| crystal | space group | method | mean distance d_avg of the 15 nearest atoms from the Ti site [angstrom] |
|---|---|---|---|
| Hf2Ti6SiGe3 | C2, monoclinic | r²SCAN | 3.063 |